First-principles data

derived from the RPA on formation and cohesion (on r²SCAN's orbitals) run on magnesium nickel phosphide (MgNi3P2) (Amm2) finished: ΔE_f per P atom (RPA) = -1.42 eV